First-principles data

1. Cu2SiS3 in Cmc21: r2SCAN crystal density 3.99 g cm⁻³, decomposition energy ΔE_d (compound minus competing phases) 8 meV/atom, crystal binding energy relative to isolated atoms 4.09 eV per atom [measured: density = 3.81 g/cm³ (high-temperature form)]
2. cubic Ti2NbSn in Fm-3m: PBEsol crystal density 7.37 g cm⁻³, decomposition energy ΔE_d (compound minus competing phases) 65 meV/atom, DOS at E_F 0.82 per eV per atom